Computed values

| formula | symmetry | method | remark | net spin moment [μ_B/atom] |
|---|---|---|---|---|
| Th3RhIr2P3 | No. 109 | r²SCAN | - | 0.00 |
| Li4FeCr3O8 | No. 115 | r2SCAN+U | - | 0.00 |
| LuPb3 | No. 221 | r²SCAN | - | 0.00 |
| Zn(OH)Cl | P21 | r²SCAN | - | 0.00 |
| 3R-Ta2CS2 | R-3m | GGA-PBE | - | 0.00 |
| Ba(CN)2 | No. 137 | r²SCAN | - | 0.00 |
| MnWI5 | No. 40 | r2SCAN+U+rVV10 | - | 0.00 |
| TlAlSe2 | No. 122 | HSEsol | - | 0.00 |
| LiTiPdGa | F-43m | r2SCAN+rVV10 | - | 0.00 |
| Lu2Rh3Sn | No. 194 | r²SCAN | - | 0.00 |
| GdB9 | No. 164 | r²SCAN | - | 0.70 |
| ThNF | No. 216 | r²SCAN | - | 0.00 |
| Cs2HfF6 | No. 225 | r²SCAN | - | 0.00 |
| CePt3Al2 | No. 191 | GGA-PBE | - | 0.00 |
| TiBeB | No. 187 | r²SCAN | - | 0.00 |
| Y2Se3 | Immm | r2SCAN+rVV10 | - | 0.00 |
| Ag2HgSnS4 | No. 112 | r2SCAN+rVV10 | - | 0.00 |
| LaCd2 | No. 191 | r²SCAN | the magnetic order is undecided | 0.00 |
| Na3Cr4O12 | R3 | r²SCAN | - | 0.00 |
| C4N6 | No. 64 | r2SCAN+rVV10 | - | 0.00 |
| NaHSe | Ama2 | r2SCAN+rVV10 | - | 0.00 |
| B9O13Cl | No. 5 | r2SCAN+rVV10 | - | 0.00 |
| Sr3LaP3 | No. 221 | r²SCAN | - | 0.04 |
| TmPtSn | No. 189 | GGA-PBE | 4f moments left out | 0.00 |
| Ba9Mn2O9 | I4/mmm | r²SCAN | - | 0.00 |
| ErMoGa5 | No. 123 | r²SCAN | 4f moments left out | 0.15 |
| PdSnSb | No. 216 | r²SCAN | - | 0.00 |
| Zr5Sn3C | No. 193 | r²SCAN | - | 0.00 |
| SmRu2 | No. 227 | GGA-PBE | 4f moments left out | 0.00 |
| KCuPtS3 | Cmcm | GGA-PBE | - | 0.00 |
| HgSe | No. 62 | optB86b-vdW | - | 0.00 |
| Sr2H3 | P63/mmc | r²SCAN | - | 0.00 |